Computed values

With transition-state theory on RPBE with r2SCAN+rVV10's prefactor, we obtain for a single Ru adatom on Cu(111) with Au in a quarter of its top layer (remark: not checked against measurements; the added element's arrangement is assumed) a rate per path of hopping in the easiest direction (25 °C) of 9.6e+06 s⁻¹, a rate per path of hopping in the easiest direction (100 °C) of 1.2e+08 s⁻¹, a rate per path of hopping in the easiest direction (250 °C) of 2.2e+09 s⁻¹ and a rate per path of hopping in the easiest direction (400 °C) of 1.1e+10 s⁻¹.
Calculations on a single Cu adatom on Mo(110) with Zr in a quarter of its top layer with transition-state theory on PBEsol with r2SCAN+rVV10's prefactor (remark: not checked against measurements; the added element's arrangement is assumed) yield a rate per path of hopping in the easiest direction (25 °C) of 8.4 s⁻¹, a rate per path of hopping in the easiest direction (100 °C) of 1800 s⁻¹, a rate per path of hopping in the easiest direction (250 °C) of 780000 s⁻¹ and a rate per path of hopping in the easiest direction (400 °C) of 2.3e+07 s⁻¹.
With transition-state theory on RPBE, we obtain for a single ruthenium adatom on Co(0001) whose surface layer is a quarter Mg (remark: not checked against measurements; the added element's arrangement is assumed) a rate per path of hopping in the easiest direction (25 °C) of 9.9e-09 s⁻¹, a rate per path of hopping in the easiest direction (100 °C) of 0.00013 s⁻¹, a rate per path of hopping in the easiest direction (250 °C) of 6.8 s⁻¹ and a rate per path of hopping in the easiest direction (400 °C) of 2800 s⁻¹.
With transition-state theory on RPBE with r2SCAN+rVV10's prefactor, we obtain for a single Mo adatom on W(1 ML, pseudomorphic)/Ru(0001) (remark: not checked against measurements; the added element's arrangement is assumed) a rate per path of hopping in the easiest direction (25 °C) of 1.5e+08 s⁻¹, a rate per path of hopping in the easiest direction (100 °C) of 1.1e+09 s⁻¹, a rate per path of hopping in the easiest direction (250 °C) of 1.1e+10 s⁻¹ and a rate per path of hopping in the easiest direction (400 °C) of 3.9e+10 s⁻¹.
With transition-state theory on PBEsol, we obtain for a single Cu adatom on Ti(1 ML, pseudomorphic)/Ta(110) (remark: not checked against measurements; the added element's arrangement is assumed) a rate per path of hopping in the easiest direction (25 °C) of 4.2e+08 s⁻¹, a rate per path of hopping in the easiest direction (100 °C) of 2.2e+09 s⁻¹, a rate per path of hopping in the easiest direction (250 °C) of 1.5e+10 s⁻¹ and a rate per path of hopping in the easiest direction (400 °C) of 4.3e+10 s⁻¹.
With transition-state theory on r2SCAN+rVV10, we obtain for a single Mo adatom on Ta(1 ML, pseudomorphic)/W(110) (remark: not checked against measurements; the added element's arrangement is assumed) a rate per path of hopping in the easiest direction (25 °C) of 55000 s⁻¹, a rate per path of hopping in the easiest direction (100 °C) of 1.8e+06 s⁻¹, a rate per path of hopping in the easiest direction (250 °C) of 1e+08 s⁻¹ and a rate per path of hopping in the easiest direction (400 °C) of 9.3e+08 s⁻¹.
Calculations on a single Pd adatom supported on a MoS$_2$ monolayer sheet with transition-state theory on PBEsol with r2SCAN+rVV10's prefactor (remark: the same calculation in r2SCAN+rVV10 missed its lab check on barriers) yield a rate per path of hopping in the easiest direction (25 °C) of 14000 s⁻¹, a rate per path of hopping in the easiest direction (100 °C) of 690000 s⁻¹, a rate per path of hopping in the easiest direction (250 °C) of 6e+07 s⁻¹ and a rate per path of hopping in the easiest direction (400 °C) of 7.2e+08 s⁻¹.
With transition-state theory on r2SCAN+rVV10 with PBEsol's prefactor, we obtain for a single W adatom on Ru(1 ML, pseudomorphic)/Rh(111) (remark: not checked against measurements; the program warned about an electronic state; the slab's magnetism may be an artefact; the added element's arrangement is assumed) a rate per path of hopping in the easiest direction (25 °C) of 900 s⁻¹, a rate per path of hopping in the easiest direction (100 °C) of 70000 s⁻¹, a rate per path of hopping in the easiest direction (250 °C) of 9.9e+06 s⁻¹ and a rate per path of hopping in the easiest direction (400 °C) of 1.5e+08 s⁻¹.